Calculated properties

In1 N3 O6 [R-3]; DFT (r2SCAN); volume 14.1 Å³ per atom